Calculated properties

Compound  Space group  Case  Method  Bond length H-H (at the defect) [Å]
rhombohedral LaAlO3  R-3c  H_i-H_i associate, charge 0, Ci symmetry  HSE06 at r²SCAN's lattice  0.756